| Compound | Case | Method | Remark | Isotropic ¹³C hyperfine coupling a [MHz] | Axial ¹³C hyperfine coupling b (A∥ = a + 2b) [MHz] |
|---|---|---|---|---|---|
| 4H-SiC | vanadium incorporated on the Si sublattice next to a vacancy on the Si sublattice, 4H polytype, charge -1, spin 1, on the hexagonal site of Si and the quasi-cubic site of Si, about Cs symmetry, nucleus: C with 1 V at 1.77 Å and 2 Si at 1.84 Å, 3.41 Å from the atom with the most spin | r2SCAN on HSE06 geometries | in a test radical the isotropic part was over 25% off the all-electron value | 4.38 | 2.28 |